Calculated properties

the dissociation of adsorbed HCOOH into adsorbed COOH and H on O-precovered Mo(110) (6.2 O atoms per nm²) (A = 1.12 nm²) was studied in optB88-vdW//rev-vdW-DF2 (remark: the same calculation in rev-vdW-DF2 missed its lab check on clean surfaces' barriers; the barrier may be too high, as the path starts above the reactants' lowest state; the layer rearranges into a higher form than its reference, and a lower one may exist), where its E_a of the reverse step, with the products adsorbed apart as the reference equals 0.88 eV and its E_TS(covered) − E_TS(clean), both relative to the gas phase equals 0.48 eV.
Within optB88-vdW//rev-vdW-DF2, the reaction Ru(PF3)* → Ru* + PF3* on Ru(0001) precovered with 9.8 O per nm² (1.02 nm² cell) (remark: the same calculation in rev-vdW-DF2 missed its lab check on clean surfaces' barriers; the layer rearranges into a higher form than its reference, and a lower one may exist; the barrier may be too high, as the path starts above the reactants' lowest state; the saddle has no imaginary mode on a rigid slab) is found to have an E_a of the reverse step, with the products adsorbed apart as the reference of 1.12 eV.
Within RPBE//rev-vdW-DF2, the reaction Rh(C2H4)2(acac)* → Rh(CH3C(O)CHC(CH2)O)(C2H4)2* + H* on Rh(111) precovered with 23.5 B per nm² (1.57 nm² cell, acac: acetylacetonate) (remark: the surface itself rearranges; the layer rearranges into a lower form than its reference; the layer has a lower arrangement that the search missed; the search may have missed a lower arrangement of the layer) is found to have an E_a of the reverse step, with the products adsorbed apart as the reference of 2.80 eV.
the reaction CCH2CH2CCCHCHC* → CCH2CH2C* + CCHCHC* on Ir(111) precovered with 5.8 O per nm² (1.03 nm² cell) was studied in r2SCAN+rVV10//rev-vdW-DF2 (remark: the same calculation in rev-vdW-DF2 missed its lab check on clean surfaces' barriers; the barrier may be too high, as the path starts above the reactants' lowest state; the layer rearranges into a higher form than its reference, and a lower one may exist), where its E_a of the reverse step, with the products adsorbed apart as the reference equals 1.88 eV and its E_TS(covered) − E_TS(clean), both relative to the gas phase equals 1.62 eV.